BaZnIn (space group #12)
functional: optB88-vdW
remark: doubtful: it includes the strain energy of another functional's geometry
ΔH_f: -0.39 eV per atom

Hf5Au (space group P4/mmm)
functional: optB88-vdW
remark: doubtful: it includes the strain energy of another functional's geometry
ΔH_f: -0.18 eV per atom

MgZn₂In₂O₆ (space group #160)
functional: r²SCAN+D3(BJ)
remark: doubtful: it includes the strain energy of another functional's geometry
ΔH_f: -1.90 eV per atom

Sr₂CaInO (space group #123)
functional: MS-PBEl
ΔH_f: -1.31 eV per atom